Computed values

Formula	Space group	Functional	Result
MgLaCa2N	P4/mmm	r²SCAN+rVV10	La 5d orbital occupancy per atom 2.4; centre of gravity of the occupied La 5d states with respect to the Fermi energy -1.60 eV; La 4f orbital occupancy per atom 0.2; centre of gravity of the occupied La 4f states with respect to the Fermi energy -1.56 eV; N 2p orbital occupancy per atom 4.4; centre of gravity of the occupied N 2p states with respect to the Fermi energy -2.51 eV
Sr6UO8	Fm-3m	r²SCAN+U	formation energy relative to the convex hull 42 meV atom⁻¹; theoretical density 5.43 g/cm^3
Al3ZnNi4	P4/mmm	r2SCAN	D(EF) 0.44 per eV per atom
Pt2PdCo5	I4/mmm	r2SCAN	plasma energy ħω_p 6.16 eV; square root of the mean-square Fermi velocity 4.34 ×10⁵ m/s; ρ·λ 7.94 ×10⁻¹⁶ Ω m²; ωp,min 6.04 eV; highest plasma frequency ωp in any direction 6.39 eV; best-axis ρλ 7.79 ×10⁻¹⁶ Ω m²